Simulation summary

- CaHfF6 (space group Fm-3m): HSE06 calculated bandgap energy 9.53 eV
- Cr16 O23 (space group P2): r²SCAN+U modulus of rigidity 113 GPa, Young's modulus E 288 GPa
- Ca2 La1 N2 Na4 (space group P-3m1), spin-orbit: if heavy: r2SCAN r2SCAN square-wire resistivity ρ (w = 8 nm, T = 300 K, any SOC correction included) 16.3 μΩ-cm
- Cu3 S5 Zn2 (space group R3m): r2SCAN ΔEf -0.54 eV atom⁻¹
- B8 F12 O8 Si1 (space group P1): GW (G0W0@r²SCAN) calculated bandgap energy 13.26 eV
- B4 Mg1 N2 Sc2 Ti1 (space group R-3m), spin-orbit: if heavy: phonons alone in r²SCAN, at 300 K electron-phonon resistivity ρe-ph at T = 300 K 11.09 μΩ-cm, conduction-electron mean free path at 300 K calculated with r2SCAN plus any correction for spin-orbit interaction 32.9 nm
- Al1 F6 Li1 Mg1 (space group P321), temperature: 300: Boltzmann equation in r²SCAN average lattice thermal conductivity at 300 K (r2SCAN) 5.8 W m-1 K-1, minimum over directions of the lattice thermal conductivity κl at 300 K from r2SCAN Boltzmann transport 5.72 W m-1 K-1, lattice thermal conductivity anisotropy ratio κ_max/κ_min at 300 K (BTE, r2SCAN) 1.04, ⟨Γ/ω⟩ (phonon BTE, r2SCAN, 300 K) 2.00 %, proportion of κL due to wave-like phonon tunnelling at 300 K (Boltzmann equation, r2SCAN) 15.00 %
- CdInGeAsSeCl2 (space group P-3m1): HSE06 calculated direct gap Eg^dir 1.40 eV